Calculated properties

Compound; Space group; Case; Theory; Result; expt.
Au6Ba2GeSi; P4mm, no. 99; at 2 GPa; r2SCAN; "lattice constant a 6.455 Å; lattice constant c 5.412 Å; density 11.47 g/cm³; mean distance to the nearest neighbour 2.651 Å; shortest distance from Si to its first shell of neighbours 2.423 Å; longest distance from Si to its first shell of neighbours 2.491 Å"; -
Sn2Sr3Zn2; Immm, no. 71; -3% biaxial strain in the (001) plane; r2SCAN; "lattice constant a 4.463 Å; lattice constant b 4.740 Å; lattice constant c 19.77 Å; density 5.011 g/cm³; mean distance to the nearest neighbour 2.924 Å; shortest distance from Zn to its first shell of neighbours 2.470 Å"; -
GeSi5C2; Pm; -; PBEsol; "lattice constant a 4.958 Å; lattice constant b 3.166 Å; lattice constant c 7.491 Å; density 3.348 g/cm³; mean distance to the nearest neighbour 1.957 Å; β of the conventional cell 90.08 °"; -
Fe6GaGe; P-6m2; -2% biaxial strain in the (0001) plane; r2SCAN; "lattice constant a 5.066 Å; lattice constant c 4.268 Å; density 8.356 g/cm³; mean distance to the nearest neighbour 2.468 Å; shortest distance from Ge to its first shell of neighbours 2.534 Å; longest distance from Ge to its first shell of neighbours 2.616 Å"; -
tetragonal perovskite O3SnSr; -; -; HSE06; "lattice constant a 5.676 Å; lattice constant c 8.216 Å; density 6.382 g/cm³; mean distance to the nearest neighbour 2.160 Å; shortest distance from O to its first shell of neighbours 2.049 Å; longest distance from O to its first shell of neighbours 2.054 Å"; O3SnSr (orthorhombic, Pnma): density = 6.56 g/cm³ (powder, X-ray density)
rock-salt RbH; Fm-3m; -; PBEsol; "lattice constant a 5.927 Å; density 2.759 g/cm³; mean distance to the nearest neighbour 2.963 Å"; a = 6.04 Å (NaCl type (B1)), density = 2.595 g/cm³ (X-ray density)
V3Zn; Pm-3m; no spin; PBEsol; "lattice constant a 3.741 Å; density 6.918 g/cm³; mean distance to the nearest neighbour 2.646 Å"; -
MnNi2; C2/m, no. 12; -; r2SCAN; "lattice constant a 4.321 Å; lattice constant b 7.666 Å; lattice constant c 2.545 Å; density 8.363 g/cm³; mean distance to the nearest neighbour 2.497 Å; β of the conventional cell 125.7 °"; -
PtS8Ti3; R-3m, no. 166; -; HSE06+D3; "lattice constant a 6.761 Å; lattice constant c 17.99 Å; density 4.163 g/cm³; mean distance to the nearest neighbour 2.396 Å; shortest distance from S to its first shell of neighbours 2.393 Å; longest distance from S to its first shell of neighbours 2.415 Å"; -
Au3Ca2In2Pd; P3m1, no. 156; -; r2SCAN; "lattice constant a 4.693 Å; lattice constant c 9.143 Å; density 9.591 g/cm³; mean distance to the nearest neighbour 2.871 Å"; -
Ir2Sn2SeS; Pc; -2.4% biaxial strain in the (010) plane; HSE06; "lattice constant a 6.158 Å; lattice constant b 6.355 Å; lattice constant c 6.184 Å; density 10.87 g/cm³; mean distance to the nearest neighbour 2.438 Å; shortest distance from S to its first shell of neighbours 2.327 Å"; -
rock-salt HgSe; -; at 4.5 GPa; r2SCAN; "lattice constant a 5.639 Å; density 10.36 g/cm³; mean distance to the nearest neighbour 2.820 Å; shortest distance from Se to its first shell of neighbours 2.820 Å; longest distance from Se to its first shell of neighbours 2.820 Å; change in volume -5.665 %"; HgSe (tiemannite, F-43m) at ambient pressure: density = 8.239 g/cm³ (calculated from X-ray cell)
Br4C; I-42m, no. 121; at 1 GPa; HSE06+D3; "lattice constant a 5.632 Å; lattice constant c 9.088 Å; density 3.821 g/cm³; mean distance to the nearest neighbour 1.927 Å; shortest distance from Br to its first shell of neighbours 1.927 Å; longest distance from Br to its first shell of neighbours 1.927 Å"; Br4C (C2/c) at ambient pressure: density = 3.42 g/cm³
Ba4Mo2O7S; C2/m, no. 12; -; r2SCAN; "lattice constant a 5.897 Å; lattice constant b 13.63 Å; lattice constant c 5.883 Å; density 6.234 g/cm³; mean distance to the nearest neighbour 2.240 Å; β of the conventional cell 94.47 °"; -
delta-MoN; P6_3mc, no. 186; at 10 GPa; r2SCAN; "lattice constant a 5.685 Å; lattice constant c 5.613 Å; density 9.300 g/cm³; mean distance to the nearest neighbour 2.131 Å; shortest distance from Mo to its first shell of neighbours 2.118 Å; longest distance from Mo to its first shell of neighbours 2.201 Å"; "MoN (hexagonal) at ambient pressure: density = 9.2 g/cm³ (298 K); MoN (hexagonal, P63mc) at ambient pressure: a = 5.725, c = 5.608 Å (superstructure cell with doubled axes)"
MgPb3S4; C2/m, no. 12; +2% biaxial strain in the (001) plane; HSE06; "lattice constant a 13.84 Å; lattice constant b 4.159 Å; lattice constant c 7.094 Å; density 6.404 g/cm³; mean distance to the nearest neighbour 2.724 Å; shortest distance from Mg to its first shell of neighbours 2.611 Å"; -